1. Ti2W5 [Fmmm], -2.25% biaxial strain in the (001) plane, other dimensions held: PBEsol density of states within about 0.2 eV of the Fermi level 0.860 states/eV per atom, energy relative to the unstrained cell 32.01 meV/atom, mean in-plane stress, positive in tension -14.99 GPa
2. Ce3Ni2B2N3 [I4/mmm]: r²SCAN+SOC density of states within about 0.2 eV of the Fermi level 0.997 states/eV per atom
3. BaHgSi [P6_3/mmc]: rMS-RPBEl density of states within about 0.2 eV of the Fermi level 0.287 states/eV per atom
4. In2BNAs2 [Imm2]: r2SCAN density of states within about 0.2 eV of the Fermi level 0.141 states/eV per atom